DFT results

rVV10 run on Pt₃STe₃Se₂ in R3 (remark: doubtful: the cell and its end members may not have kept one structure) finished: excess enthalpy over a mechanical mixture of R3 Pt₃SSe₅ and R3 Pt₃STe₅ = 2.993 meV per atom